DFT results

Q: What does DFT (r2SCAN) give for MgSnPb<sub>2</sub>Te<sub>4</sub> in P-1, no. 2?
A: The volume is 32 Å³/atom.

Task: estimate the rev-vdW-DF2 result for Si<sub>2</sub>Te<sub>3</sub>S in P1, no. 1.
Answer: volume 32 Å³/atom

Task: estimate the PET-OMAD-S (machine-learned potential) result for AuPd<sub>2</sub>Si<sub>4</sub> in R-3m, no. 166.
Answer: volume 16 Å³/atom

Task: estimate the DFT-PBEsol result for GaIn<sub>5</sub>P<sub>6</sub> in C2, no. 5.
Answer: volume 24 Å³/atom

Q: What does r2SCAN+D3(BJ) give for Zr<sub>3</sub>S<sub>2</sub>Se<sub>4</sub> in R3, no. 146?
A: The volume is 25 Å³/atom.

Q: What does EAM (force field) give for NiPt<sub>2</sub>Co<sub>6</sub> in C2/m, no. 12?
A: The volume is 12 Å³/atom.

Task: estimate the DFT-PBEsol result for Cd<sub>4</sub>MgS<sub>3</sub>Se<sub>2</sub> in Cm, no. 8.
Answer: volume 26 Å³/atom

Q: What does PET-MAD-S 1.6 (machine-learned potential) give for Pb<sub>2</sub>Si<sub>7</sub>C in Cm, no. 8?
A: The volume is 22 Å³/atom.